DFT results

r2SCAN on HSE06 geometries predicts that the Al(Hf)-F(O) associate in hafnium zirconate (HfZrO4) [Pc, #7] (polar orthorhombic phase, Hf and Zr in alternate (001) planes, charge -1, spin 1/2, on the O site with 2 Hf and 1 Zr at a mean 2.11 Å, about C1 symmetry, nucleus: Zr with 7 O at 2.07 to 2.26 Å, 3.52 Å from the atom with the most spin) (remark: hardly checked against measurements for such a metal; much of the isotropic part may be the PAW potential's error; the isotropic part is numerically unsure by about 3 MHz; the orbital term is left out, and may be large; the isotropic part lacks core polarization; in a test radical the isotropic part was over 25% off the all-electron value) has an isotropic ⁹¹Zr hyperfine coupling a of -13.9 MHz.